First-principles data

crystal, symmetry, theory, remark, formation energy [eV/atom], measured
MnFeB₂, Amm2, RPA@PBEsol, doubtful: it includes the strain energy of another functional's geometry, -0.39, -
MgBe₂P₂, P-3m1, DFT (r2SCAN), -, -0.57, -
IrPdO₄, Cmmm, BLYP, doubtful: it includes the strain energy of another functional's geometry, -0.65, -
MgZn2SbS4, I-42m, r2SCAN+SOC, doubtful: it includes the strain energy of another functional's geometry, -0.66, -
As₃AlN₄, R3m, DFT (r2SCAN), -, 0.19, -
Cu2Sn2AsBiSb2, C2, DFT (r2SCAN), -, 0.06, -
CaPdTe, P-6m2, hybrid DFT (HSE06), doubtful: it includes the strain energy of another functional's geometry, -1.27, -
TaV₂Ru₃Co₃Pt₃, P-1, DFT-PBEsol, -, -0.35, -
zinc telluride (ZnTe), -, PET-OMAD-S (machine-learned potential), -, -0.40, "formation enthalpy -28.1 kcal/mol, or -0.609 eV/atom (298 K)"
Sc2Si, P-3m1, r2SCAN+D3(BJ), -, -0.21, -
Mg2SnGeSe6, R3, DFT (r2SCAN), -, -0.68, -
BaGa₂Sb, P4mm, SCAN+rVV10, -, -0.48, -
TiMoCSi, Pmm2, PET-MAD-S 1.6 (machine-learned potential), -, -0.26, -
BAl₃P₃As, P3m1, DFT-PBEsol, -, -0.27, -
RbPtH₂, Cmcm, DFT-PBEsol, -, -0.30, -
In₂STe₂, Imm2, hybrid DFT (HSE06), -, -0.49, -
WTi₃CN, Amm2, hybrid DFT (HSE06), -, -0.87, -
CaSc2O4, Cmcm, DFT (LDA), doubtful: it includes the strain energy of another functional's geometry, -3.80, -
Be4SeS3, Amm2, PET-OMAD-S (machine-learned potential), -, -0.97, -
FrSr2F5, I4/mmm, MS0, -, -3.52, -
Sc5InGaN7, R3m, DFT-PBEsol, -, -1.45, -
BaAg2AlSn, Imm2, r2SCAN-L, doubtful: it includes the strain energy of another functional's geometry, -0.32, -
K₃LiO₂, Pn-3m, DFT-PBEsol, -, -1.05, -
SrLiAs, P6₃/mmc, PBEsol+D3(BJ), -, -1.09, -
SrTaN₂, R-3m, DFT (r2SCAN), -, -1.21, -
KNaBaSn, F-43m, BLYP+D3(BJ), -, -0.51, -
KNaLiVTe₄, I-4, PET-MAD-S 1.6+D3(BJ) (machine-learned potential), -, -0.78, -
In₄Se₅S, Cm, optB88-vdW, doubtful: it includes the strain energy of another functional's geometry, -0.56, -
boron monosulfide (BS), P-3m1, mBEEF, doubtful: it includes the strain energy of another functional's geometry, -0.46, -
cubic Laves phase TaCo₂, -, hybrid DFT (HSE06), doubtful, -0.06, -
BeCu₂SiSe₄, I-42m, DFT-PBEsol, -, -0.38, -
Zr₄Sn₂CN, P-3m1, DFT (LDA), -, -1.16, -